DFT results

Nb2W3 in Fmmm, (010) surface, 4.5 Å film
functional: MACE-MPA-0 (machine-learned potential)
surface formation energy: 2.6 J/m²

monoclinic InSe, 2D form, layer number N = 1
functional: LDA
harmonic mean of the directional hole effective masses: 0.634 m_0

Ta3SiGe5 in C2, #5
functional: MACE-MPA-0 (machine-learned potential)
average volume per atom: 16 Å³/atom

β-Si3N4(0001) surface in P63/m, #176, 4.4 Å thick film
functional: PBE0@PBE
ionization potential: 7.1 eV

HfZrN2 in P-6m2, #187, neutral Hf vacancy, 36-atom cell, μi = μi(pure element)
functional: GGA-PBE
remark: doubtful: it includes the strain energy of another functional's geometry
formation energy E_f: 3.9 eV

TiSn3O8 in R-3, #148
functional: HSE
remark: doubtful: it includes the strain energy of another functional's geometry
mixing energy relative to SnO2 and TiO2 in the Pa-3 structure: 5.207 meV/atom

InAlPAs(11-20) surface in P3m1, #156, 8.2 Å thick film
functional: GGA-PBEsol
ionization potential: 5.5 eV

In2Ga3As5 in Cm, #8
functional: HSE
calculated Eg^dir: 0.805 eV
experiment: Ga0.6In0.4As (alloy, F-43m): band gap 0.9 eV (polycrystal, direct, n-type, extrapolated to 0 K, optical absorption)

TiO2 in Pnma, (001) surface, 9.0 Å film
functional: Buckingham (force field)
surface formation energy: 0.7 J/m²
experiment: TiO2 (rutile, P42/mnm): mean surface energy 2.2 J/m² (calorimetry)

CoNiSi4(100) surface in C2/m, #12, 12.3 Å thick film
functional: r²SCAN
DOS within ~0.2 eV of EF: 0.239 states/eV per atom

TaC, (11-20) film, about 8 Å thick, with Nb for the outermost Ta
functional: PW91
remark: doubtful
DOS within ~0.2 eV of EF: 0.396 states/eV per atom

MgZnTe2 in P3m1, #156
functional: GGA-PBEsol
average volume per atom: 31 Å³/atom